Calculated properties

the reaction Mo(C6H6)2* → Mo(cyclo[CCHCHCHCHCH])(C6H6)* + H* on Si-terminated tetragonal MoSi2(112) precovered with 1.2 C6H6 per nm², 1.65 nm² cell / rev-vdW-DF2 (remark: this method missed its lab check on clean surfaces' barriers) / transition-state energy referenced to the vapor-phase reactant: 0.13 eV
amorphous In-Ga-Zn-O (In:Ga:Zn = 2:3:1), O atom (bonded to 2 In and 1 Ga; 3.00 Å from the defect) at an O vacancy holding two H (charge 0; as two H on metals; the missing O was bonded to 2 In and 2 Ga; nearest metals Ga at 2.2 Å, In at 2.3 Å, In at 2.4 Å, Ga at 2.5 Å and In at 3.4 Å) / HSE06 on r2SCAN geometries (remark: such values missed their lab check; a learned potential made the glass) / ¹⁷O QCC (C_Q): 6.62 MHz
gaseous Hf(OMe)4, name: tetramethoxohafnium / binary-encounter-Bethe (BEB) theory on G0W0 levels//ωB97X-D3(BJ) (remark: not checked against measurements) / maximum total electron ionization cross section σ_max: 24.3 Å² / electron energy at the peak of the ionisation cross section: 81 eV
Ge_i in amorphous Ru70Ta30, optimized from starting points in the largest free-volume pockets, avg. over sites / PBEsol on r2SCAN geometries (remark: not checked against measurements; a learned potential made the glass) / formation energy in the Ge-rich limit (bulk Ge reference): -0.69 eV